First-principles data

Rh2MoIn (P4/mmm, #123); r2SCAN; permittivity at 633 nm (ε1): -2.2; permittivity at 633 nm (ε2): 30
CaCr2O4 (Fd-3m); r2SCAN+U; electron density of states mass: 2.4 m_e; effective density of conduction states at 300 K: 9.4e+19 per cm³; distance to the next conduction band of its spin: 0.00 eV; distance to the conduction bottom of the other spin: 0.07 eV; hole mass: 7.4 m_e; hole density of states mass: 8.8 m_e
LaScNi2Si4 (Amm2, #38); r2SCAN; volume: 16 Å³ per atom
Ba4EuPd3O12 (C2/m, #12); r2SCAN; formation energy: -1.9 eV per atom